Computed values

A slab model of the (010) surface of Ni1 Yb1 (~10 Å thick, outermost Ni replaced by Ag) was studied in r2SCAN, where its near-Fermi-level density of states (DOS, window half-width ≈ 0.2 eV) equals 0.468 states/eV per atom.
The neutral V_Co defect in tetragonal Co1 Ge1 Hf1 [No. 129] (cell size N_atoms = 24) was studied in r2SCAN-L, where its near-Fermi-level density of states (DOS, window half-width ≈ 0.4 eV) equals 0.655 states/eV per atom.
The Sb_Nb defect in cubic Au1 Nb3 [No. 223] (4.17% Sb doping) was studied in TM, where its near-Fermi-level density of states (DOS, window half-width ≈ 0.4 eV) equals 1.081 states/eV per atom.
The neutral Ag_Ge defect in orthorhombic ordered AgSn0.5Ge0.5Te2 [No. 42] (cell size N_atoms = 32) was studied in HSE06, where its near-Fermi-level density of states (DOS, window half-width ≈ 0.4 eV) equals 0.217 states/eV per atom.
Fe7Ga3 [P-1] was studied in r2SCAN (remark: doubtful: it relaxed to a cell whose proportions differ from the given one's by over 8%), where its near-Fermi-level density of states (DOS, window half-width ≈ 0.4 eV) equals 0.485 states/eV per atom, its spin polarisation in the vicinity of the Fermi level equals -33.56 % and its largest single-site spin moment (m_max) equals 2.697 μB.
Within r2SCAN, the neutral V_Ru defect in cubic Ba2 O6 Ru1 Ti1 [No. 225] (cell size N_atoms = 40) is found to have a mean radial shift ⟨Δr⟩ of the defect's first neighbours (negative if inward) of 0.165 Å and a largest displacement of a host atom of 0.165 Å.
Within HSE06, AuCuIn2Te4 [I-42m] is found to have a calculated largest spacing between adjacent energy levels near the Fermi level of 0.470 eV and a calculated energy gap between occupied and unoccupied states of 0.470 eV.
The Sn_In defect (site 5 of 5) in triclinic As5 Ga1 In5 N1 [No. 1] (1 of 10 replaced) was studied in r2SCAN, where its length of lattice vector a equals 4.146 Å, its cell length b equals 7.182 Å, its lattice parameter c equals 10.98 Å, its average bond length at the dopant site (4 nearest neighbors) equals 2.607 Å and its per-atom volume change ΔV/V0 equals 0.745 %.
A (11-20)-oriented surface of hexagonal ordered V2Ge0.5Si0.5N [No. 187] (d_slab = 4.4 Å) was studied in r2SCAN, where its average distance from each atom to its closest neighbor equals 2.047 Å, its separation of the film's two opposite outermost atomic planes equals 3.264 Å and its minimum distance between any two atoms equals 1.846 Å.
AlGeS3 [P-31m] was studied in HSE06+D3, where its onset of the high-absorption region (α ≥ 10/μm) equals 3.608 eV, its reflectance (589 nm) equals 19.86 %, its real part of the complex refractive index at 589 nm equals 2.608, its extinction coefficient at 589 nm equals 0.000, its real part of the complex refractive index at 193 nm equals 2.891 and its extinction coefficient at 193 nm equals 1.465.
The P_S defect (next to 2 Mo and 1 W) in orthorhombic Mo1 S8 Ti1 W2 [No. 25] (1 of 32 replaced) was studied in PBEsol, where its near-Fermi-level density of states (DOS, window half-width ≈ 0.4 eV) equals 0.347 states/eV per atom.
Within r2SCAN, the P_Ge defect in rhombohedral C1 Ge1 Si12 [No. 160] (1 of 4 replaced) is found to have a near-Fermi-level density of states (DOS, window half-width ≈ 0.4 eV) of 0.109 states/eV per atom.